First-principles data

r2SCAN-D4//ωB97X-D3(BJ) gives the dissociative ionization channel Ir(allyl)(g) + e⁻ → Ir(g) + allyl⁺(g) + 2 e⁻ (remark: not checked against measurements; includes a large, rough spin-orbit shift) a thermochemical threshold energy at 0 K of 11.38 eV.
CCSD(T)//ωB97X-D3(BJ) gives dissociative electron capture by gaseous BrF5 to give BrF4 + F⁻ (remark: not checked against measurements) a thermochemical threshold energy at 0 K of -0.82 eV.
PBE0-D3(BJ)//ωB97X-D3(BJ) gives the gas-phase dissociative electron attachment e⁻ + InCl2(NEtMe) → InCl2⁻ + NEtMe (remark: not checked against measurements) a thermochemical threshold energy at 0 K of -1.01 eV.
r2SCAN-D4//ωB97X-D3(BJ) gives the gas-phase dissociative ionization e⁻ + YEtCl2 → YCl2 + C2H5⁺ + 2 e⁻ (remark: not checked against measurements) a thermochemical threshold energy at 0 K of 10.92 eV.